Simulation summary

tetragonal lithium aluminium chloride (LiAlCl4) (space group No. 82) | derived from r2SCAN and from the RPA on the volume (on r2SCAN's orbitals) | decrease in size with the random phase approximation: 4.5 %
tetragonal MgAg2I4 (space group No. 121) | derived from r2SCAN and from the RPA on the volume (on r2SCAN's orbitals) | decrease in size with the random phase approximation: 4.0 %
monoclinic InAg2I5 (space group No. 5) | derived from r2SCAN and from the RPA on the volume (on r2SCAN's orbitals) | decrease in size with the random phase approximation: 5.9 %
orthorhombic AgCsI2 (space group No. 36) | derived from r2SCAN and from the RPA on the volume (on r2SCAN's orbitals) | decrease in size with the random phase approximation: 5.0 %